Relaxed structures from a DFT study of one Ga atom on free-standing monolayer 1T-ZrS2 with two S vacancies, one in each face and as close as they can be

They can include metastable forms and reference structures, such as a clean host or a free molecule. Learned potentials proposed many of the starting structures, and made any amorphous part.

A slab (GaS30Zr16, net moment 1 μB), relaxed in r2SCAN+rVV10:
47
Lattice="14.7135 0 0 -7.3568 12.7423 0 0 0 17" pbc="T T F"
S 4.792 2.768 6.438
S 0.797 2.615 6.521
S -4.695 12.129 6.519
S -0.976 5.826 6.592
S 2.8 5.843 6.593
S -2.802 8.988 6.593
S 0.922 9.029 6.627
S -0.9 12.249 6.594
S 11.944 2.635 6.682
S 8.343 2.681 6.708
S 10.084 5.824 6.683
S 6.492 5.887 6.707
S 8.252 9.029 6.68
S 4.61 9.103 6.764
S 2.831 12.187 6.766
Zr 2.908 1.681 7.517
Zr 0.916 4.826 7.978
Zr -0.937 7.956 8.032
Zr -2.722 11.126 7.978
Zr 6.489 1.632 8.094
Zr -0.983 1.828 8.111
Zr 4.656 4.807 8.092
Zr 11.911 4.845 8.133
Zr 2.704 7.888 8.064
Zr 10.149 7.897 8.132
Zr -6.271 10.98 8.107
Zr 0.825 11.143 8.064
Zr 10.093 1.605 8.199
Zr 8.293 4.791 8.22
Zr 6.433 7.941 8.197
Zr 4.337 11 8.381
S 4.407 0.596 9.353
S 2.718 3.521 9.353
S 12.124 0.504 9.505
S 0.883 6.851 9.505
S -0.984 10.086 9.504
S 6.497 10.249 9.506
S 8.23 0.506 9.575
S -0.843 3.733 9.568
S 6.388 3.69 9.576
S 10.145 3.721 9.645
S -2.728 6.923 9.588
S 4.551 6.878 9.575
S 8.292 6.929 9.644
S -4.55 10.151 9.566
S 2.6 9.998 9.681
Ga 2.112 1.226 10.562

A slab (GaS30Zr16, net moment 1 μB), relaxed in r2SCAN+rVV10:
47
Lattice="14.7135 0 0 -7.3568 12.7423 0 0 0 17" pbc="T T F"
S 0.874 2.636 6.463
S 4.731 2.743 6.508
S -0.962 5.847 6.542
S 2.816 5.847 6.535
S 11.925 2.667 6.588
S 10.076 5.818 6.622
S -2.816 9.006 6.595
S 0.915 9.025 6.584
S -4.729 12.179 6.6
S -0.928 12.244 6.564
S 8.308 2.665 6.681
S 6.48 5.853 6.697
S 8.253 8.997 6.668
S 4.621 9.083 6.727
S 2.827 12.17 6.713
Zr 2.881 1.689 7.691
Zr 0.927 4.826 7.913
Zr -0.955 1.837 7.971
Zr 2.707 7.885 8.029
Zr -0.938 7.961 7.989
Zr 0.831 11.143 8.014
Zr -2.732 11.15 8.008
Zr 6.475 1.614 8.119
Zr 10.117 1.6 8.107
Zr -2.786 4.828 8.057
Zr 4.628 4.796 8.1
Zr 10.159 7.867 8.117
Zr -6.282 10.921 8.106
Zr 8.293 4.785 8.185
Zr 6.416 7.911 8.178
Zr 4.343 10.984 8.332
S 12.158 0.516 9.39
S 4.462 0.587 9.378
S 2.706 3.629 9.425
S 0.884 6.862 9.45
S 8.274 0.519 9.526
S -0.823 3.732 9.531
S -2.7 6.916 9.535
S -0.958 10.085 9.469
S 6.479 10.219 9.49
S 6.406 3.708 9.586
S 10.173 3.702 9.564
S 4.54 6.904 9.558
S 8.287 6.91 9.613
S -4.559 10.124 9.584
S 2.607 10.013 9.652
Ga 1.114 1.987 10.536

A slab (GaS30Zr16, net moment 1 μB), relaxed in r2SCAN+rVV10:
47
Lattice="14.7135 0 0 -7.3568 12.7423 0 0 0 17" pbc="T T F"
S 8.299 8.776 6.728
S 4.679 2.706 6.864
S -2.722 8.956 6.935
S 0.917 9.033 6.912
S -4.502 12.181 6.855
S -0.855 12.258 6.941
S 2.697 5.755 7.02
S 6.445 5.763 7.006
S 4.61 9.129 6.957
S 8.3 2.687 7.087
S -0.961 5.742 7.107
S 10.113 5.756 7.066
S 2.841 12.338 7.053
Ga 14.219 0.063 7.314
S 11.875 2.711 7.28
S 0.61 2.22 7.451
Zr -6.198 10.746 8.082
Zr 3.006 1.623 8.173
Zr 2.778 7.955 8.297
Zr 6.421 7.95 8.302
Zr -2.672 11.105 8.332
Zr -4.53 7.875 8.438
Zr -0.89 7.959 8.402
Zr 0.988 11.138 8.359
Zr 6.502 1.577 8.465
Zr 4.605 4.825 8.481
Zr 4.665 11.265 8.476
Zr 9.983 1.635 8.636
Zr 0.857 4.771 8.587
Zr 8.256 4.813 8.583
Zr 11.881 4.895 8.703
Zr 13.318 1.947 9.074
S 6.626 10.137 9.653
S 4.511 0.516 9.789
S 2.776 3.554 9.806
S 4.605 6.952 9.829
S -0.862 10.09 9.809
S 2.822 10.092 9.809
S -4.543 10.155 9.799
S 6.379 3.688 9.934
S 0.987 6.96 9.859
S 8.259 6.983 9.882
S 8.168 0.455 9.975
S -2.737 7.064 10.005
S 10.024 3.763 10.104
S 11.741 0.432 10.169
S -0.891 4.045 10.272

A slab (GaS30Zr16, net moment 1 μB), relaxed in r2SCAN+rVV10:
47
Lattice="14.7135 0 0 -7.3568 12.7423 0 0 0 17" pbc="T T F"
S 4.722 2.729 6.523
S 0.888 2.563 6.617
S 11.88 2.639 6.553
S -0.932 5.821 6.557
S 2.797 5.827 6.581
S 10.066 5.814 6.57
S -2.784 9.029 6.557
S 0.928 9.033 6.561
S 8.223 8.972 6.553
S -4.696 12.233 6.618
S -0.914 12.254 6.582
S 8.3 2.666 6.671
S 6.457 5.859 6.671
S 4.595 9.132 6.755
S 2.848 12.159 6.756
Zr 2.971 1.718 7.813
Zr -1.049 1.872 8.004
Zr 0.926 4.805 8
Zr 11.899 4.853 8.027
Zr 2.688 7.888 8.034
Zr 10.15 7.882 8.027
Zr -0.947 7.951 7.97
Zr -6.263 10.9 8.005
Zr -2.735 11.145 8
Zr 0.816 11.129 8.033
Zr 6.515 1.599 8.136
Zr 10.077 1.605 8.121
Zr 4.64 4.847 8.136
Zr 8.283 4.785 8.15
Zr 6.427 7.928 8.121
Zr 4.318 10.99 8.401
S 4.517 0.557 9.425
S 2.738 3.637 9.425
S 12.095 0.535 9.494
S -0.902 3.733 9.516
S 10.143 3.728 9.548
S -2.74 6.915 9.516
S 0.864 6.87 9.466
S 8.297 6.923 9.549
S -4.577 10.098 9.518
S -0.977 10.059 9.466
S 6.508 10.21 9.495
S 8.263 0.492 9.578
S 6.44 3.721 9.573
S 4.555 6.914 9.578
S 2.587 9.991 9.683
Ga 7.084 12.586 10.477

A slab (S30Zr16), relaxed in r2SCAN+rVV10:
46
Lattice="14.7135 0 0 -7.3568 12.7423 0 0 0 17" pbc="T T F"
S 4.745 2.742 6.923
S 11.904 2.662 7.011
S -0.937 5.823 7.012
S 2.783 5.823 6.991
S 10.077 5.82 7.016
S -2.785 9.023 7.011
S 0.905 9.02 7.006
S 8.255 8.982 7.011
S -0.924 12.245 6.991
S 0.87 2.525 7.101
S 8.307 2.67 7.094
S 6.464 5.863 7.094
S 4.585 9.088 7.139
S -4.737 12.237 7.101
S 2.805 12.172 7.139
Zr 3.013 1.742 8.221
Zr 0.926 4.799 8.444
Zr 2.689 7.883 8.449
Zr -0.945 7.952 8.422
Zr -2.74 11.148 8.444
Zr 0.813 11.133 8.449
Zr 6.525 1.601 8.548
Zr 10.091 1.591 8.542
Zr -1.084 1.883 8.497
Zr 4.647 4.854 8.548
Zr 11.898 4.864 8.502
Zr 6.421 7.946 8.542
Zr 10.159 7.876 8.501
Zr -6.27 10.866 8.496
Zr 8.29 4.789 8.583
Zr 4.319 10.991 8.75
S 4.529 0.573 9.847
S 2.759 3.639 9.847
S 12.086 0.497 9.874
S 0.878 6.874 9.904
S -0.967 10.07 9.904
S 6.472 10.221 9.874
S 8.27 0.497 9.987
S 6.429 3.715 9.999
S 10.128 3.709 9.986
S -0.905 3.751 9.997
S -2.733 6.92 9.976
S 4.563 6.916 9.987
S 8.274 6.921 9.987
S -4.563 10.087 9.996
S 2.602 10 10.077
